| Compound | Case | Theory | Remark | d(Al–N) in the adsorbate [Å] | Largest Al-H bond length inside the adsorbate [Å] |
|---|---|---|---|---|---|
| AlH2(iPr-amd) adsorbed on Al-terminated NiAl(100) | iPr-amd: N,N'-diisopropylacetamidinate | rev-vdW-DF2 | some starts fell apart, so it may be short-lived | 2.02 | 1.79 |